Computed values

crystal & system & theory & remark & a (fixed at the monolayer value) [Å] & change in the electrostatic potential jump, upper minus lower vacuum [mV] & switchable vertical polarization in 2D (half the absolute difference in areal dipole density between the two states) [pC/m] & sliding activation barrier E$_a$ [meV per unit cell] & areal sliding energy barrier [meV/Å^2] & peak interlayer shear stress τ$_{max}$ [MPa] \\
\hline
SnS$_2$ bilayer with antiparallel layers shifting laterally from AbC AcB to AbC BaC stacking order & P$_⊥$ = 2 GPa, sites bottom → top, anions uppercase & LDA & not checked against measurements & 3.619 & -104.5 & 0.462 & 43.97 & 3.876 & 931 \\